Simulation summary

crystal; space group; system; method; remark; result; experimental value
Janus SnSSe; -; (0001) plane strained biaxially by +1%; r2SCAN+D3(BJ); -; V/N 25 Å^3/atom; -
ordered Ga₀.₅Al₀.₅Sb; P3m1, No. 156; -; WC; doubtful: the gap is so narrow that the bands may be crossed or inverted; calculated Eg 0.1 eV; -
TaCrN₂; Imm2, No. 44; -; DFT (PBE); -; "average DOS within approximately ±0.2 eV of the Fermi level 0.530 states/eV per atom; average vF 2.156 10⁵ m/s"; -
ordered In₀.₂₅Ga₀.₇₅Se₀.₇₅S₀.₂₅; P3m1, No. 156; (0001) plane strained biaxially by -1%; PET-OMAD-S+D3(BJ) (machine-learned potential); -; "strain energy per atom 1.680 meV atom⁻¹; ⟨σ∥⟩ (tension positive) -1.175 GPa"; -
Al4P3As; Cm; -; r2SCAN meta-GGA; -; "minimum distance from As to its nearest neighbors 2.428 Å; maximum first-shell bond length around arsenic 2.446 Å"; -
TaCo₂Al; P4/mmm, No. 123; -; DFT (PBE); -; E_f -0.4 eV/atom; -
ordered Cd₀.₅Hg₀.₅Te; P3m1, No. 156; (0001) plane strained biaxially by +2%; DFT-LDA; -; lowest zone-center optical phonon frequency (negative if imaginary) 23.17 cm^-1; -
ordered Hf₀.₂₅Zr₀.₅Ti₀.₂₅O₂; C222, No. 21; -; DFT (PBEsol); -; V/N 13 Å^3/atom; -
CuO₂; Cmcm, No. 63; under 20 GPa pressure; r2SCAN+D3(BJ); -; "unit-cell edge length a 2.817 Å; b-axis length 9.044 Å; calculated density 6.471 g/cm^3; average nearest-neighbour interatomic distance 1.885 Å; minimum distance from Cu to its nearest neighbors 1.874 Å; maximum first-shell bond length around copper 1.970 Å"; -
Cu3ZnO4; Pmm2; -; DFT (PBEsol); -; "calculated density 6.211 g/cm^3; average nearest-neighbour interatomic distance 1.965 Å; unit-cell edge length a 3.753 Å; b-axis length 3.992 Å; c lattice constant 5.711 Å; mean bond length between the Cu site and its 5 nearest neighbours 2.046 Å"; -
ordered TaVGe₀.₅Si₃.₅; Imm2, No. 44; -; r2SCAN+rVV10; -; average DOS within approximately ±0.4 eV of the Fermi level 0.337 states/eV per atom; -
defect chalcopyrite HgGa₂Se₄; I-4, No. 82; -; HSE06@PBE; -; calculated direct gap Eg,dir 1.799 eV; smallest direct gap 1.95 eV (thiogallate, 300 K, optical)
LaPd₂P₂; I4/mmm, No. 139; (001) plane strained biaxially by +2.4%; DFT (PBEsol); -; V/N 17 Å^3/atom; -
CaNi₂P₂; I4/mmm, No. 139; +3.6% uniaxial deformation along [001], cell otherwise fixed; DFT (PBE); -; "average DOS within approximately ±0.2 eV of the Fermi level 0.474 states/eV per atom; strain energy per atom 10.68 meV atom⁻¹; uniaxial stress (tension positive) 5.954 GPa"; -
InGa₂N₃; I-4m2, No. 119; -; PET-OMat-S (machine-learned potential); -; K0 147 GPa; -
SrPbZr₂O₆; Pmm2, No. 25; -; DFT-LDA; -; K0 147 GPa; -